Computed values

| compound | symmetry | system | functional | remark | result |
|---|---|---|---|---|---|
| hydroxylated monoclinic HfO2 (-111) facet with 2.3 terminal OH and 2.3 μ-OH groups per nm² | - | surface O atom (bonded to 3 Hf, and to Hf of the adsorbate; 1.0 Å below the adsorbate-free surface's top heavy atom) beside the adsorbed product of the step (O)2Hf(NEtMe)2* + H2O → (O)2Hf(NEtMe)(OH)* + HNEtMe (earlier: Hf(NEtMe)4 binds at O-H and loses NEtMe as HNEtMe, then the grafted group loses NEtMe as HNEtMe to another O-H), surface coverage 0.76 nm⁻² | HSE06 ΔSCF on r2SCAN+rVV10 geometries | its lab check passed, but had no case like this; the product may have lower forms | core-level O 1s binding energy (from the vacuum level of the adsorbate-free surface, calibrated to one measured line) 535.39 eV; core-level O 1s binding-energy shift (relative to the substrate's own line) 0.19 eV |
| atomic F adsorbed on Ni-terminated δ-Ni2Si(100) (axes b < a < c) | - | - | detailed balance with unit sticking on r2SCAN+rVV10//rev-vdW-DF2 | the same calculation in rev-vdW-DF2 missed its lab check on binding energies | log10 of the desorption rate constant in s⁻¹ (200 °C) -33.9; log10 of the desorption rate constant in s⁻¹ (300 °C) -25.5; log10 of the desorption rate constant in s⁻¹ (400 °C) -19.6 |
| amorphous SiO2 with 4.1 OH per nm² | - | reaction O-H* + Hf(MeCp)2Me(OMe) → O-Hf(MeCp)2Me* + MeOH (Hf(MeCp)2Me(OMe) = methoxo(methyl)bis(methylcyclopentadienyl)hafnium) at a full inhibitor layer of trimethoxy(propyl)silane (bound by Si(nPr)(OMe)3 + H* → SiC5H13O2* + CH4O; 2.8 per nm²), 1.45 nm² cell, gas at 10 Pa | transition-state theory on HSE06-D3(BJ)//r2SCAN+rVV10 | not checked against measurements; from a constrained structure, not a true saddle; one patch of a glass that a learned potential made; the final products' energy is unknown; the slab has a lower form; with estimated vibrations | log10 of the net rate per site in s⁻¹, ignoring competing reactions (150 °C) -50.6; log10 of the net rate per site in s⁻¹, ignoring competing reactions (250 °C) -41.9; log10 of the net rate per site in s⁻¹, ignoring competing reactions (350 °C) -35.9 |
| cobalt | #225 | unsupported (100) film with a thickness of 0.69 nm, made, [001] transport, 4 ML slab, 300 K | RPBE on rescaled PBEsol geometries | not checked against measurements; a lower magnetic state may have been missed | ballistic conductance per width (Fermi level shifted by -0.2 eV) 12.7 G₀/nm; ballistic conductance per width (Fermi level shifted by -0.1 eV) 13.4 G₀/nm; ballistic conductance per width (Fermi level shifted by +0.1 eV) 13.7 G₀/nm; ballistic conductance per width (Fermi level shifted by +0.2 eV) 13.7 G₀/nm |